Calculated properties

InNb4Se4Te4 (001) surface [F-43m], 16.5 Å slab / r²SCAN+D3(BJ)-ATM / work function Φ: 5.10 eV
Ag2CaGa (10-10) surface [R-3m], 7.8 Å slab / r²SCAN+D3(BJ) / work function Φ: 3.65 eV
PPdTi, (001) thin film, around 11 Å in thickness, indices relative to the ordered structure's axes, outermost Ti exchanged for Hf / WC / work function Φ: 3.50 eV
GaNSr (100) surface [P4/nmm], 9.4 Å slab / mBEEF / work function Φ: 2.98 eV
Ga3Nb5 (101) surface [I4/mcm], 11.3 Å slab / HSE / work function Φ: 4.01 eV
HfCuGeSi [P4/nmm], (101) surface, 10.3 Å film / TASK / work function Φ: 4.74 eV
CaPPt (11-20) surface [P-6m2], 22.1 Å slab / GGA-PBEsol / work function Φ: 4.13 eV
Bi2CaRh (100) surface [P4/nmm], 9.0 Å slab / GGA-PBEsol / work function Φ: 3.71 eV